Simulation summary

[r²SCAN, harmonic] titanium aluminum carbide 312 MAX phase (remark: the same as without the splitting, since it is a metal in r²SCAN): highest zone-center phonon frequency with LO-TO splitting = 672 cm⁻¹